DFT results

At the dielectric-dependent PBE0 level, a-La<sub>0.6</sub>Y<sub>0.4</sub>O<sub>1.5</sub> in contact with 4H-SiC (remark: a learned potential made the glass) shows a calculated insulator bandgap E<sub>g</sub> of 5.298 eV.
At the dielectric-dependent PBE0 level, amorphous Si0.6Ti0.4O1.22N0.52 on GaN (remark: a learned potential made the glass) shows a calculated insulator bandgap E<sub>g</sub> of 4.660 eV.
At the dielectric-dependent PBE0 level, a-Sc<sub>0.8</sub>Ba<sub>0.2</sub>O<sub>1.4</sub> in contact with GaN (remark: a learned potential made the glass) shows a calculated insulator bandgap E<sub>g</sub> of 5.605 eV.
At the dielectric-dependent PBE0 level, a-Hf<sub>0.6</sub>Nb<sub>0.4</sub>O<sub>2.2</sub> in contact with 4H-SiC (remark: a learned potential made the glass) shows a calculated insulator bandgap E<sub>g</sub> of 5.515 eV.
At the dielectric-dependent PBE0 level, amorphous Ti0.8Si0.2O1.71N0.19 on 4H-SiC (remark: a learned potential made the glass) shows a calculated insulator bandgap E<sub>g</sub> of 4.662 eV.
At the dielectric-dependent PBE0 level, a-Pr<sub>0.9</sub>Ti<sub>0.1</sub>O<sub>0.94</sub>N<sub>0.4</sub> in contact with 4H-SiC (remark: a learned potential made the glass; 4f levels left out) shows a calculated insulator bandgap E<sub>g</sub> of 3.257 eV.
At the dielectric-dependent PBE0 level, a-Ta<sub>2</sub>O<sub>5</sub> in contact with InAs (remark: a learned potential made the glass; this method failed its lab check) shows a calculated insulator bandgap E<sub>g</sub> of 5.679 eV.
At the dielectric-dependent PBE0 level, a-Sc<sub>0.6</sub>Ca<sub>0.4</sub>O<sub>1.3</sub> in contact with 4H-SiC (remark: a learned potential made the glass) shows a calculated insulator bandgap E<sub>g</sub> of 5.654 eV.
At the dielectric-dependent PBE0 level, a-Zr<sub>0.9</sub>Ti<sub>0.1</sub>O<sub>2</sub> in contact with 4H-SiC (remark: a learned potential made the glass) shows a calculated insulator bandgap E<sub>g</sub> of 5.527 eV.
At the dielectric-dependent PBE0 level, a-Y<sub>0.8</sub>Zr<sub>0.2</sub>O<sub>1.6</sub> in contact with GaSb (remark: a learned potential made the glass; this method failed its lab check) shows a calculated insulator bandgap E<sub>g</sub> of 5.606 eV.
At the dielectric-dependent PBE0 level, a-Al<sub>0.6</sub>La<sub>0.4</sub>O<sub>0.91</sub>N<sub>0.39</sub> in contact with GaN (remark: a learned potential made the glass) shows a calculated insulator bandgap E<sub>g</sub> of 4.377 eV.
According to dielectric-dependent PBE0, a-Zn<sub>0.8</sub>Si<sub>0.2</sub>O<sub>0.73</sub>N<sub>0.31</sub> in contact with GaN (remark: a learned potential made the glass) has a calculated insulator bandgap E<sub>g</sub> of 3.339 eV.
According to dielectric-dependent PBE0, a-Y<sub>0.6</sub>Zn<sub>0.4</sub>O<sub>1.3</sub> in contact with GaN (remark: a learned potential made the glass) has a calculated insulator bandgap E<sub>g</sub> of 4.768 eV.
At the dielectric-dependent PBE0 level, amorphous Si1O0.44N1.04 on Si3Ge (remark: a learned potential made the glass; this method failed its lab check) shows a calculated insulator bandgap E<sub>g</sub> of 5.788 eV.
At the dielectric-dependent PBE0 level, a-Ti<sub>0.6</sub>Ga<sub>0.4</sub>O<sub>1.31</sub>N<sub>0.33</sub> in contact with 4H-SiC (remark: a learned potential made the glass) shows a calculated insulator bandgap E<sub>g</sub> of 4.046 eV.
According to dielectric-dependent PBE0, a-HfO<sub>2</sub> in contact with ML WS<sub>2</sub> (remark: a learned potential made the glass; this method failed its lab check) has a calculated insulator bandgap E<sub>g</sub> of 6.232 eV.